First-principles data

Compound & Symmetry & System & Method & Remark & Result \\
\hline
gallium phosphide (GaP) & - & nitrogen–vacancy defect pair (N$_{P}$–V$_{Ga}$), q = -2, S = 1/2, approximately C1 symmetry & PBEsol on HSE06 geometries & - & summed spin population Σρ(Ga) 0.14 electrons; summed spin population Σρ(N) 0.00 electrons; summed spin population Σρ(P) 0.86 electrons \\
gallium nitride (GaN) & - & scandium–vacancy defect pair (Sc$_{Ga}$–V$_{Ga}$), q = -2, S = 1/2, approximately C1 symmetry & PBEsol on HSE06 geometries & - & summed spin population Σρ(Ga) 0.01 electrons; summed spin population Σρ(N) 0.99 electrons; summed spin population Σρ(Sc) 0.00 electrons \\
monoclinic ZrO2 & P21/c & Ga on Zr's site next to La on Zr's site, charge -1, spin 1/2, about C1 symmetry & PBEsol on HSE06 geometries & this charge is never the stable one & summed spin population Σρ(Ga) 0.00 electrons; summed spin population Σρ(La) 0.02 electrons; summed spin population Σρ(O) 1.00 electrons; summed spin population Σρ(Zr) -0.02 electrons \\
β-Ga$_2$O$_3$ & No. 12 & indium–zinc defect pair (In$_{Ga}$–Zn$_{Ga}$), spin-1/2 complex with charge 0 and roughly Cs symmetry, on one Ga site with 4 bonds to O averaging 1.84 Å and another with 6 averaging 2.00 Å & HSE & - & summed spin population Σρ(Ga) -0.02 electrons; summed spin population Σρ(In) 0.00 electrons; summed spin population Σρ(O) 1.00 electrons; summed spin population Σρ(Zn) 0.02 electrons \\